Compound, Symmetry, System, Functional, Result
orthorhombic B5Al3PSb7, Pmm2, "uniaxial ε_[100] = -2.4%, ε_⊥ = 0", MACE-MPA-0 (machine-learned potential), strain energy E_s 5.353 meV per atom; axial stress under uniaxial loading (tensile positive) -3.442 GPa
tetragonal Ba2SrAlO, P4/mmm, -, DFT (LDA), average DOS within approximately ±0.2 eV of the Fermi level 0.681 states/eV per atom; Voigt–Reuss–Hill shear modulus 25.26 GPa; Young's modulus (Voigt–Reuss–Hill average) 63.57 GPa; elastic stiffness coefficient c11 77.00 GPa; elastic stiffness coefficient c12 17.51 GPa; elastic stiffness coefficient c13 31.90 GPa